FrBaP in P4/nmm
functional: r2SCAN+rVV10
density: 5.11 g/cm³
energy above competing phases: 36 meV/atom

rhombohedral Li7Sr2Pt in R3m, rhombohedral
functional: DFT-r2SCAN
density: 2.82 g/cm³
cohesive energy: 2.17 eV/atom

orthorhombic Ba2Mg2SiAs4 in Ibam, orthorhombic
functional: DFT-r2SCAN
density: 4.50 g/cm³
cohesive energy: 3.58 eV/atom

orthorhombic Ca3AlSb3 in Pnma, orthorhombic
functional: DFT-r2SCAN
density: 4.09 g/cm³
energy above competing phases: -16 meV/atom
cohesive energy: 3.52 eV/atom
experiment: density 4.14 g/cm³ (orthorhombic, calculated from X-ray cell)